First-principles data

Sc$_{4}$PdIn$_{3}$ [P4/mmm, No. 123], W$_{Sc}$ center (12-fold site), doped with 25% tungsten; hybrid DFT (HSE06); DOS near E$_{F}$ (about ±0.4 eV): 0.677 states/eV per atom
Sc$_{3}$HfCu$_{2}$ [P4/mmm, No. 123], neutral Sc$_{Hf}$ center, 24-atom simulation cell; r²SCAN+SOC; DOS near E$_{F}$ (about ±0.4 eV): 0.930 states/eV per atom